Crystal  Symmetry  System  Method  Remark  Result
zinc-blende SiGe  F-43m  C on Si's site next to interstitial H, an ordered alloy, net spin 0 μB at charge +1 and 1 μB at charge 0  DD-r²SCAN  the same atoms are lower as another defect; such values missed their lab check  relaxation energy in charge state +1, from the equilibrium geometry of charge state 0 0.12 eV; Huang–Rhys S of the final charge state +1 after a vertical transition at the geometry of charge state 0 5.8; accepting-mode phonon energy ħΩ for charge state +1, along the +1/0 configuration coordinate 20 meV; relaxation energy in charge state 0, from the equilibrium geometry of charge state +1 0.09 eV; Huang–Rhys S of the final charge state 0 after a vertical transition at the geometry of charge state +1 5.2; accepting-mode phonon energy ħΩ for charge state 0, along the +1/0 configuration coordinate 18 meV
zinc blende gallium phosphide  F-43m  Re replacing Ga (Re_{Ga}), N↑ − N↓ equivalent to 1 μB at q = +1 and 0 μB at q = 0  DD-r²SCAN  such values missed their lab check  relaxation energy in charge state +1, from the equilibrium geometry of charge state 0 0.09 eV; Huang–Rhys S of the final charge state +1 after a vertical transition at the geometry of charge state 0 3.3; accepting-mode phonon energy ħΩ for charge state +1, along the +1/0 configuration coordinate 24 meV; relaxation energy in charge state 0, from the equilibrium geometry of charge state +1 0.09 eV; Huang–Rhys S of the final charge state 0 after a vertical transition at the geometry of charge state +1 3.3; accepting-mode phonon energy ħΩ for charge state 0, along the +1/0 configuration coordinate 25 meV
diamond cubic silicon  Fd-3m  Si interstitial next to a substitutional As impurity (Si_{i}–As_{Si}), N↑ − N↓ equivalent to 0 μB at q = +1 and 1 μB at q = 0  HISS  it has rearranged away from the named sites; such values missed their lab check  relaxation energy in charge state +1, from the equilibrium geometry of charge state 0 0.29 eV; relaxation energy in charge state 0, from the equilibrium geometry of charge state +1 0.44 eV
cubic boron arsenide  -  Cr replacing B (Cr_{B}), N↑ − N↓ equivalent to 3 μB at q = 0 and 4 μB at q = -1  HISS  such values missed their lab check  relaxation energy in charge state 0, from the equilibrium geometry of charge state -1 0.17 eV; Huang–Rhys S of the final charge state 0 after a vertical transition at the geometry of charge state -1 11; accepting-mode phonon energy ħΩ for charge state 0, along the 0/-1 configuration coordinate 16 meV; relaxation energy in charge state -1, from the equilibrium geometry of charge state 0 0.17 eV; Huang–Rhys S of the final charge state -1 after a vertical transition at the geometry of charge state 0 10; accepting-mode phonon energy ħΩ for charge state -1, along the 0/-1 configuration coordinate 17 meV
β-silicon nitride  -  C replacing Si next to B replacing Si (C_{Si}–B_{Si}), spin-polarized, total moment 1 μB at charge state 0 and 0 μB at charge state -1, not the lowest-energy structure but a metastable one at charge state 0  HSE  the pair isn't bound at some charges; from an extrapolated curve; such values missed their lab check  relaxation energy in charge state 0, from the equilibrium geometry of charge state -1 0.67 eV; Huang–Rhys S of the final charge state 0 after a vertical transition at the geometry of charge state -1 9.5
cubic diamond (carbon)  -  As–vacancy pair (V_{C}–As_{C}), N↑ − N↓ equivalent to 1 μB at q = 0 and 0 μB at q = -1  HISS  such values missed their lab check  relaxation energy in charge state 0, from the equilibrium geometry of charge state -1 0.09 eV; Huang–Rhys S of the final charge state 0 after a vertical transition at the geometry of charge state -1 0.86; accepting-mode phonon energy ħΩ for charge state 0, along the 0/-1 configuration coordinate 105 meV; relaxation energy in charge state -1, from the equilibrium geometry of charge state 0 0.10 eV; Huang–Rhys S of the final charge state -1 after a vertical transition at the geometry of charge state 0 0.91; accepting-mode phonon energy ħΩ for charge state -1, along the 0/-1 configuration coordinate 110 meV
zinc-blende GaAs  F-43m  O on As's site next to a vacancy of As, net spin 0 μB at charge +2 and 1 μB at charge +1, in a metastable form at charge +2  HSE  one charge is never the lowest (negative U); such values missed their lab check  relaxation energy in charge state +2, from the equilibrium geometry of charge state +1 0.54 eV; relaxation energy in charge state +1, from the equilibrium geometry of charge state +2 0.41 eV
4H-silicon carbide  -  N interstitial defect next to S replacing C (N_{i}–S_{C}), at the h site of C, total magnetic moment 0 μ_B for q = +1 and 1 μ_B for q = 0, metastable configuration for q = 0  r²SCAN  one charge is never the lowest (negative U); such values missed their lab check  relaxation energy in charge state +1, from the equilibrium geometry of charge state 0 0.60 eV; Huang–Rhys S of the final charge state +1 after a vertical transition at the geometry of charge state 0 10; accepting-mode phonon energy ħΩ for charge state +1, along the +1/0 configuration coordinate 55 meV; accepting-mode phonon energy ħΩ for charge state 0, along the +1/0 configuration coordinate 43 meV; PL band width W(0 K) for hole capture by the 0 state 0.49 eV